Simulation summary

Crystal & Symmetry & Functional & CBM effective mass [m0] \\
\hline
C8H7FO2 & No. 14 & r²SCAN+rVV10 & 6.70 \\
CuHg(SeO3)2 & No. 14 & r2SCAN & 42.00 \\